| compound | space group | functional | ΔH_f [eV/atom] |
|---|---|---|---|
| V6O5F19 | P1 | r2SCAN+U+rVV10 | -2.73 |